First-principles data

With TM, we obtain for the neutral point defect Va_Al (next to 6 Al and 6 Nb) in Nb3WAl2C2 (niobium tungsten aluminum carbide) in P3m1 (periodic cell with 32 atoms) a D(E) averaged from about 0.4 eV below to about 0.4 eV above EF of 0.462 states/eV per atom.
Calculations on the point defect Mn_Fe in Fe-Ni-W compound FeNi2W in P4/mmm (12.5% Mn-doped) with HSE12s yield a D(E) averaged from about 0.4 eV below to about 0.4 eV above EF of 0.530 states/eV per atom.
Calculations on Ti substituting for Ta in TaWCo9Cu in R3m (1 in 4) with r²SCAN+rVV10 (remark: doubtful) yield a D(E) averaged from about 0.4 eV below to about 0.4 eV above EF of 0.761 states/eV per atom, a spin polarization near the Fermi level of -62.11 %, a total spin moment ms of the cell of 39.73 μB and a largest atomic spin magnetic moment of 1.680 μB.
Calculations on the point defect Ag_Cu in Nb4CuSi (niobium copper silicide) in P4/mcc (on 1 of 8 sublattice sites) with r2SCAN meta-GGA yield a D(E) averaged from about 0.4 eV below to about 0.4 eV above EF of 0.827 states/eV per atom.
With rVV10, we obtain for the neutral point defect Va_Ge (site 2 of 3) in Ge3Sb2Se3Te3 in P1 (periodic cell with 33 atoms) a D(E) averaged from about 0.4 eV below to about 0.4 eV above EF of 0.276 states/eV per atom.
With HSE06 hybrid DFT, we obtain for the neutral point defect Ti_i in Ti3N (titanium nitride) in R-3c (periodic cell with 32 atoms) a D(E) averaged from about 0.4 eV below to about 0.4 eV above EF of 0.482 states/eV per atom.
With r2SCAN meta-GGA, we obtain for the point defect Zr_Ti in titanium(III) oxide (Ti2O3) in Immm (12.5% Zr-doped) a D(E) averaged from about 0.4 eV below to about 0.4 eV above EF of 0.478 states/eV per atom.
Calculations on the point defect Zr_Y (16-fold site) in Y-Cu-Zn compound Y3Cu7Zn2 in C2/m (on 1 of 9 sublattice sites) with DFT (PBEsol) yield a D(E) averaged from about 0.4 eV below to about 0.4 eV above EF of 0.605 states/eV per atom.
With DFT (PBEsol), we obtain for Li substituting for Ni in FeNi2 in P-3m1 (1 in 18) a D(E) averaged from about 0.4 eV below to about 0.4 eV above EF of 1.109 states/eV per atom, a spin polarization near the Fermi level of -38.33 %, a total spin moment ms of the cell of 32.82 μB and a largest atomic spin magnetic moment of 2.512 μB.
With SG4, we obtain for the point defect Co_Ni in Y2NiAl4Si2 (yttrium nickel aluminum silicide) in C2/m (on 1 of 4 sublattice sites) a D(E) averaged from about 0.4 eV below to about 0.4 eV above EF of 0.325 states/eV per atom.
With v2-sregTM, we obtain for a neutral Bi-on-Au antisite in AuSnBi in F-43m (24-atom cell) a D(E) averaged from about 0.4 eV below to about 0.4 eV above EF of 0.374 states/eV per atom.
With r²SCAN+SOC, we obtain for the point defect Ir_Pt (6-fold site) in SrPt4B (strontium platinum boride) in P6/mmm (on 1 of 24 sublattice sites) a D(E) averaged from about 0.4 eV below to about 0.4 eV above EF of 0.523 states/eV per atom.
Calculations on the point defect Fe_Co (next to 9 Co and 3 Ir) in Ir-Co compound IrCo5 in P-62m (on 1 of 30 sublattice sites) with r2SCAN meta-GGA yield a D(E) averaged from about 0.4 eV below to about 0.4 eV above EF of 0.825 states/eV per atom, a spin polarization near the Fermi level of -63.43 %, a total spin moment ms of the cell of 59.87 μB and a largest atomic spin magnetic moment of 2.990 μB.
With HSEsol, we obtain for the point defect Mn_Ti in Ti-Pt-Cu-Al compound Ti2PtCuAl2 in P-6m2 (on 1 of 16 sublattice sites) (remark: doubtful: the cells may be in different spin or electronic states, so their differences needn't come from the stated change) a D(E) averaged from about 0.4 eV below to about 0.4 eV above EF of 0.398 states/eV per atom, a spin polarization near the Fermi level of -7.48 % and a total spin moment ms of the cell of 2.886 μB.
With r2SCAN meta-GGA, we obtain for the neutral point defect Zr_Ga in Zr-Ir-Ga compound Zr4IrGa in P4/mcc (periodic cell with 24 atoms) a D(E) averaged from about 0.4 eV below to about 0.4 eV above EF of 1.076 states/eV per atom.
Calculations on the Sc-Ag compound ScAg5 in P4/mmm with r2SCAN meta-GGA yield a D(E) averaged from about 0.4 eV below to about 0.4 eV above EF of 0.413 states/eV per atom.
With HSE06 hybrid DFT, we obtain for the neutral point defect Va_Ge (site 2 of 5) in Sn6Ge5Si in P3m1 (periodic cell with 36 atoms) a D(E) averaged from about 0.4 eV below to about 0.4 eV above EF of 0.171 states/eV per atom.
With DFT (PBEsol), we obtain for Hf6NiTe2 (hafnium nickel telluride) in P31m a D(E) averaged from about 0.4 eV below to about 0.4 eV above EF of 0.634 states/eV per atom.
With r²SCAN+rVV10, we obtain for Sb substituting for Se (site 3 of 4) in HfZr2TaSe8 in P2/m (1 in 16) a D(E) averaged from about 0.4 eV below to about 0.4 eV above EF of 0.257 states/eV per atom.
With DFT (PBEsol), we obtain for the point defect C_Si in Sr2AgGeSi2 in Fmmm (on 1 of 8 sublattice sites) a D(E) averaged from about 0.4 eV below to about 0.4 eV above EF of 0.254 states/eV per atom.
Calculations on the Mg-Sc-Zn compound Mg2ScZn in P4mm with r2SCAN meta-GGA yield a D(E) averaged from about 0.4 eV below to about 0.4 eV above EF of 0.628 states/eV per atom.
With HSE06 hybrid DFT, we obtain for Ni substituting for Co in Ru5Co in P-3m1 (16.7% Ni) a D(E) averaged from about 0.4 eV below to about 0.4 eV above EF of 0.618 states/eV per atom, a spin polarization near the Fermi level of 4.02 % and a largest atomic spin magnetic moment of 2.379 μB.
With r2SCAN meta-GGA, we obtain for the neutral point defect Va_Co (next to 8 Co, 1 Mo and 3 Ta) in Ta-Mo-Co compound Ta2MoCo9 in P-3m1 (periodic cell with 36 atoms) a D(E) averaged from about 0.4 eV below to about 0.4 eV above EF of 0.801 states/eV per atom.
With MS-PBEl, we obtain for the neutral point defect Cr_Hf in Hf-Cr-Al compound HfCrAl6 in P4/mmm (periodic cell with 32 atoms) a D(E) averaged from about 0.4 eV below to about 0.4 eV above EF of 0.371 states/eV per atom, a spin polarization near the Fermi level of -16.05 %, a total spin moment ms of the cell of 10.94 μB and a largest atomic spin magnetic moment of 2.651 μB.
With r2SCAN meta-GGA, we obtain for the neutral point defect Mg_In in Mg-In compound Mg7In2 in P-31m (periodic cell with 27 atoms) a D(E) averaged from about 0.4 eV below to about 0.4 eV above EF of 0.366 states/eV per atom.
With WC, we obtain for paramontroseite VO2 in Pnma a D(E) averaged from about 0.4 eV below to about 0.4 eV above EF of 0.497 states/eV per atom, a spin polarization near the Fermi level of 94.41 % and a largest atomic spin magnetic moment of 1.018 μB.
Calculations on the neutral point defect Va_Ba (next to 2 Rh) in Ba-Rh-Au compound Ba5RhAu2 in Pbam (periodic cell with 32 atoms) with HSE06 hybrid DFT yield a D(E) averaged from about 0.4 eV below to about 0.4 eV above EF of 0.555 states/eV per atom.
Calculations on the Nb-W-Mo compound NbW2Mo8 in C2/m with SOGGA yield a D(E) averaged from about 0.4 eV below to about 0.4 eV above EF of 0.555 states/eV per atom.
With r²SCAN-L, we obtain for the neutral point defect Va_Al (site 2 of 2) in Nb-Pt-Al compound NbPt12Al3 in P4/mmm (periodic cell with 32 atoms) a D(E) averaged from about 0.4 eV below to about 0.4 eV above EF of 0.594 states/eV per atom.
With DFT-LDA, we obtain for CaPtSiGe2 in I4mm a D(E) averaged from about 0.4 eV below to about 0.4 eV above EF of 0.317 states/eV per atom.
Calculations on the Co-Ni compound Co3Ni4 in I4/mmm with DFT (PBEsol) yield a D(E) averaged from about 0.4 eV below to about 0.4 eV above EF of 1.166 states/eV per atom, a spin polarization near the Fermi level of -62.13 %, a Hill shear modulus of 117.2 GPa, a Young's modulus E in the Hill approximation of 301.9 GPa, a C11 of 436.7 GPa and a C12 of 86.50 GPa.
With HSE06 hybrid DFT, we obtain for the neutral point defect Va_Al (site 2 of 2) in Ti-Ag-Al compound TiAgAl2 in I-4m2 (periodic cell with 36 atoms) a D(E) averaged from about 0.4 eV below to about 0.4 eV above EF of 0.609 states/eV per atom.